At the hybrid DFT (HSE06) level, Cu3Au-type Pt3In (+3.6% [001] uniaxial strain) shows a lowest zone-centre optic mode frequency (negative when imaginary) of 94.64 cm⁻¹.